DFT results

| formula | symmetry | case | theory | remark | E_vac − E_CBM [eV] |
|---|---|---|---|---|---|
| scheelite LiYF4(101) | - | 9.3 Å slab | BEEF-vdW | doubtful: the cell's symmetry or starting geometry may have kept it from a lower structure | 2.20 |
| WMo2Se3Te3 | - | neutral Te antisite on the Se site (next to 3 Mo) in a sheet, calculated in a cell of 27 atoms | mTASK | doubtful | 3.16 |
| TiSn4S5Se5 | - | neutral S antisite on the Se site (site 5 of 5) in a sheet, calculated in a cell of 30 atoms | HISS | - | 5.49 |
| ordered In0.5Ga0.5Se | C2/m, monoclinic | isolated sheet, 2 monolayers | SCAN+rVV10 | - | 4.25 |
| ordered GaP0.5Sb0.5(010) | Cm, monoclinic | 8.2 Å slab | DFT-PBEsol | - | 4.10 |
| HgZnSe2 | Cm | (010) surface, 8.3 Å film | r2SCAN+rVV10 | - | 4.41 |
| Cs2SrZn2Se4(010) | C2/m, monoclinic | 6.3 Å slab | DFT-r2SCAN | - | 2.43 |
| Si2Te2I | P-1 | sheet, 2 layers | mTASK | - | 2.59 |